DFT results

## trigonal ordered Sc₀.₅Ga₀.₅N (space group P3m1), +2% (112̄0) biaxial strain, out-of-plane dimension fixed
DFT (PBE) results
total energy per atom referenced to zero strain: 10.06 meV/atom
mean biaxial stress (tension positive): 6.063 GPa

## trigonal Cu₂GaO₄Sc (space group P3̄1m)
DFT-LDA results
conduction-band effective mass: 0.60 m₀

## orthorhombic CaCo₂O₄ (space group Pmmn)
DFT-LDA results
remark: doubtful: it includes the strain energy of another functional's geometry
ΔHf: -1.95 eV per atom

## hexagonal Cl₃Zr (space group P6₃/mcm), under biaxial strain of -1% in the (112̄0) plane
PBE+D3(BJ) results
remark: doubtful
N(E) within ~0.2 eV of EF: 0.378 states/eV per atom

## B2 YZn (space group Pm3̄m), under biaxial strain of +1% in the (111) plane
r2SCAN meta-GGA results
remark: without LO-TO splitting
highest optical phonon frequency at Γ: 150 cm-1

## GaP, under biaxial strain of -2% in the (110) plane
DFT-LDA results
softest optical mode frequency at q = 0 (negative if unstable): 375.6 cm-1

## cubic AuIn₂ (space group Fm3̄m)
DFT-LDA results
softest optical mode frequency at q = 0 (negative if unstable): 120.6 cm-1

## CdHgSSe (space group P3m1), +1.5% uniaxial strain along [11-20], other dimensions held
PET-OMat-S (machine-learned potential) results
total energy per atom referenced to zero strain: 1.344 meV/atom
σ_uniaxial (tensile > 0): 1.005 GPa

## cubic KBH4 (space group F-43m), +2% uniaxial strain along [110], other dimensions held
SevenNet-l3i5 (machine-learned potential) results
total energy per atom referenced to zero strain: 0.326 meV/atom
σ_uniaxial (tensile > 0): 0.414 GPa

## orthorhombic CuPd₃ (space group Cmmm)
PET-OMat-S (machine-learned potential) results
ΔHf: -0.07 eV per atom

## orthorhombic C₂HfN₆Nb₇ (space group Pmm2)
PET-OMat-S (machine-learned potential) results
softest optical mode frequency at q = 0 (negative if unstable): -98.21 cm-1

## B4P2AsSb (space group Pmm2), +2% uniaxial strain along [001], other dimensions held
PBEsol0 results
calculated bandgap energy: 1.94 eV